- nickel monosilicide (No. 62), randomly placed interstitial N atoms, 3.1 for every 100 atomic sites of the perfect crystal: GGA-PBEsol (remark: a cell changed shape, which a film might not allow) root-mean-square displacement of atoms from their ideal lattice positions 0.12 angstrom, largest principal strain against the perfect crystal at equal volume (in any cell, uncertain by up to 2 points) 4.6 %, average number of Si neighbors per interstitial atom 2, average number of Ni neighbors per interstitial atom 3
- bare TiN(100) surface, acetylacetone (enol) adsorbed, 1.16 nm² supercell: transition-state theory on r2SCAN+rVV10 (remark: not checked against measurements) E_a(molecular desorption, 250 °C) in the Arrhenius rate law 2.12 eV, log10(A_des / s⁻¹) for molecular desorption at 250 °C 19.9, base-10 logarithm of the rate constant for desorption of the intact molecule in s⁻¹ at 150 °C -5.4, base-10 logarithm of the rate constant for desorption of the intact molecule in s⁻¹ at 250 °C -0.6, base-10 logarithm of the rate constant for desorption of the intact molecule in s⁻¹ at 350 °C 2.7, base-10 logarithm of the rate constant for desorption of the intact molecule in s⁻¹ at 450 °C 5.0
- gas-phase dissociative ionization e⁻ + MgHEt → MgEt + H⁺ + 2 e⁻: PBE0-D3(BJ)//ωB97X-D3(BJ) (remark: not checked against measurements) thermochemical threshold at 0 K 16.36 eV
- tetragonal (P42/nmc) HfO2 with uncompensated O vacancies on 4.69% of the O sites, no applied stress or strain, modeled with a Hf32O61 cell: r2SCAN+rVV10 (remark: this method missed its lab check; the cell is held, and may deform if free) ε_r^S (static, mean) 69.8, minimum principal value of the static relative permittivity tensor at fixed strain 17.6, middle principal static relative permittivity at fixed strain 90.8, highest principal static k value at fixed strain 101.1